Computed values

When Ru on Ti's site in tetragonal BaTiO3 (P4mm) is calculated with r²SCAN with HSE06 band edges (remark: By its imaginary polar vibration the perfect crystal would distort at 0 K, and these numbers are for the undistorted form), the E(1+/0) - E_VBM is 2.00 eV, the E_CBM - E(1+/0) is 1.31 eV, the E(0/1−) - E_VBM is 2.22 eV, the E_CBM - E(0/1−) is 1.09 eV, the E(1−/2−) - E_VBM is 2.39 eV and the E_CBM - E(1−/2−) is 0.92 eV. We ran HSE06 hybrid DFT on a missing antimony atom in Rh1 S3 Sb1 (Pnma) and found that its E(1−/2−) - E_VBM is 0.57 eV, its E_CBM - E(1−/2−) is 0.67 eV, its E(2−/3−) - E_VBM is 0.61 eV and its E_CBM - E(2−/3−) is 0.63 eV. When the copper interstitial in O7 Se1 Te2 (Pmn2_1) is calculated with r²SCAN+rVV10 with HSE06 band edges (remark: further charges may be stable), the E(3+/2+) - E_VBM is 0.02 eV and the E_CBM - E(3+/2+) is 4.53 eV. When the hydrogen interstitial in 1T-PtS2 is calculated with HSE06 hybrid DFT (remark: further charges may be stable), the E(1+/1−) - E_VBM is 0.90 eV and the E_CBM - E(1+/1−) is 0.32 eV. When Sb vacancy in Sr2ZnSbP (P21/m) is calculated with DD-RSH-CAM (remark: further charges may be stable), the E(1+/0) - E_VBM is 1.10 eV and the E_CBM - E(1+/0) is 0.03 eV. When oxygen substituting for antimony in ordered In0.75Al0.25Sb (I-42m) is calculated with HSE06 hybrid DFT, the E(1+/1−) - E_VBM is 0.50 eV and the E_CBM - E(1+/1−) is 0.33 eV. When nickel substituting for cadmium in chalcopyrite CdSiSb2 is calculated with HSE06 hybrid DFT, the E(0/1−) - E_VBM is 0.16 eV and the E_CBM - E(0/1−) is 0.78 eV. When nitrogen substituting for oxygen in Ge3 O4 (P4_2/mbc) (8h position, fractional coordinates 0.1, 0.62, 0) is calculated with r²SCAN with HSE06 band edges (remark: further charges may be stable), the E(0/1−) - E_VBM is 0.93 eV and the E_CBM - E(0/1−) is 2.25 eV. We ran r²SCAN+rVV10 with HSE06 band edges on a native mercury interstitial in ordered Mg0.5Hg0.5Te (I-42d) (remark: further charges may be stable) and found that its E(2+/0) - E_VBM is 0.94 eV and its E_CBM - E(2+/0) is 0.69 eV. When a native niobium interstitial in Nb2 O14 S3 (Pna2_1) is calculated with r²SCAN with HSE06 band edges (remark: further charges may be stable), the E(2+/0) - E_VBM is 3.94 eV and the E_CBM - E(2+/0) is 0.81 eV. We ran r²SCAN with HSE06 band edges on a native niobium interstitial in tetragonal LaNbO4 (remark: further charges may be stable) and found that its E(1+/0) - E_VBM is 4.44 eV, its E_CBM - E(1+/0) is 1.34 eV, its E(0/1−) - E_VBM is 4.76 eV and its E_CBM - E(0/1−) is 1.02 eV. When Y vacancy in α-YSF (P4/nmm) is calculated with HSE06 hybrid DFT, the E(1−/3−) - E_VBM is 1.22 eV and the E_CBM - E(1−/3−) is 1.06 eV. We ran r²SCAN+rVV10 with HSE06 band edges on niobium substituting for tellurium in O2 Te1 (C2/c) (remark: further charges may be stable) and found that its E(1+/1−) - E_VBM is 1.85 eV and its E_CBM - E(1+/1−) is 1.92 eV. When Co on Ge's site in BeGeP2 (I-42d) is calculated with HSE06 hybrid DFT, the E(0/1−) - E_VBM is 0.26 eV, the E_CBM - E(0/1−) is 1.36 eV, the E(1−/2−) - E_VBM is 0.83 eV and the E_CBM - E(1−/2−) is 0.79 eV. We ran DD-RSH-CAM on Sb vacancy in Al2BiSb (I-42d) (remark: further charges may be stable) and found that its E(1+/1−) - E_VBM is 0.45 eV, its E_CBM - E(1+/1−) is 0.90 eV, its E(1−/3−) - E_VBM is 1.17 eV and its E_CBM - E(1−/3−) is 0.18 eV. We ran HSE06 hybrid DFT on a zinc-on-germanium antisite defect in stannite-type Cu2ZnGeS4 (remark: further charges may be stable) and found that its E(1−/2−) - E_VBM is 0.64 eV and its E_CBM - E(1−/2−) is 1.00 eV. We ran r²SCAN+rVV10 with HSE06 band edges on a native germanium interstitial in Ge1 Hg2 O4 (Fddd) (remark: further charges may be stable) and found that its E(1+/0) - E_VBM is 2.24 eV. When the copper interstitial in anti-CdCl2-type Cs2O is calculated with r²SCAN+rVV10 with HSE06 band edges, the E(3+/2+) - E_VBM is 0.02 eV. We ran r2SCAN meta-GGA on manganese substituting for tungsten in amorphous WO3 (site-averaged) (remark: the same calculation in HSE06 failed its lab check; a learned potential made the glass) and found that its E(3−/4−) - E_VBM is 2.65 eV. When the hydrogen interstitial in half-Heusler ZrCoBi is calculated with HSE06 hybrid DFT, the E(1+/1−) - E_VBM is 1.09 eV and the E_CBM - E(1+/1−) is 0.22 eV. When a missing arsenic atom in As2 Se2 Te1 (C2/m) (4i position, fractional coordinates 0.12, 0, 0.43) is calculated with r²SCAN+rVV10 with HSE06 band edges (remark: further charges may be stable; From another starting structure this defect rearranged the whole cell, so a lower form exists, its energies are upper limits, and its levels may be wrong. But that is only a suspicion, since that run was in the first supercell, whose crystal had moved, and may have been on another site), the E(1+/3−) - E_VBM is 0.51 eV. When manganese substituting for gallium in Ga1 K6 Na3 Sb4 (P6_3/mmc) is calculated with HSE06 hybrid DFT (remark: further charges may be stable), the E(0/1−) - E_VBM is 0.70 eV and the E_CBM - E(0/1−) is 0.68 eV. We ran r²SCAN with HSE06 band edges on chlorine substituting for fluorine in tetragonal MgF2 and found that its E(3+/2+) - E_VBM is 0.03 eV. When the hydrogen interstitial in ordered Ge0.25Si0.75O2 (P3_221) is calculated with r²SCAN with HSE06 band edges, the E(1+/0) - E_VBM is 4.01 eV and the E_CBM - E(1+/0) is 2.96 eV. We ran HSE06 hybrid DFT on a copper-on-magnesium antisite defect in Cu2 Mg1 Se4 Sn1 (I-4) and found that its E(0/1−) - E_VBM is 0.25 eV and its E_CBM - E(0/1−) is 0.72 eV. We ran r²SCAN+rVV10 with HSE06 band edges on O on F's site in Sn(PF6)F (P1) (site 1a at 0.03 0.95 0.43) and found that its E(1+/0) - E_VBM is 1.44 eV. When a native gallium interstitial in Ga1 La3 O6 (Cmc2_1) is calculated with r²SCAN with HSE06 band edges, the E(1−/2−) - E_VBM is 4.16 eV, the E_CBM - E(1−/2−) is 1.32 eV, the E(2−/3−) - E_VBM is 4.64 eV and the E_CBM - E(2−/3−) is 0.84 eV. We ran r²SCAN with HSE06 band edges on a native boron interstitial in B4 Ca1 S7 (Pmn2_1) (remark: further charges may be stable) and found that its E(1−/3−) - E_VBM is 3.09 eV and its E_CBM - E(1−/3−) is 0.69 eV. We ran HSE06 hybrid DFT on a missing oxygen atom in Mg1 O6 Pt3 (Cmmm) (frac. coords [0.21, 0.37, 0], Wyckoff 8p) (remark: further charges may be stable) and found that its E(0/1−) - E_VBM is 0.33 eV and its E_CBM - E(0/1−) is 1.00 eV. We ran r2SCAN meta-GGA on chromium substituting for silicon in amorphous HfSiO4 (site-averaged) (remark: the same calculation in HSE06 failed its lab check; a learned potential made the glass) and found that its E(2+/1+) - E_VBM is -0.02 eV, its E(1+/0) - E_VBM is 0.85 eV, its E(0/1−) - E_VBM is 2.45 eV and its E(1−/2−) - E_VBM is 3.85 eV. We ran HSE06 hybrid DFT on bismuth substituting for lanthanum in amorphous LaAlO3 (site-averaged) (remark: this method failed its lab check; a learned potential made the glass) and found that its E(1+/0) - E_VBM is 0.84 eV, its E_CBM - E(1+/0) is 4.42 eV, its E(0/1−) - E_VBM is 4.01 eV and its E_CBM - E(0/1−) is 1.25 eV. When interstitial H in In3AlAs4 (P-43m) is calculated with HSE06 hybrid DFT, the E(1+/1−) - E_VBM is 0.91 eV and the E_CBM - E(1+/1−) is 0.12 eV.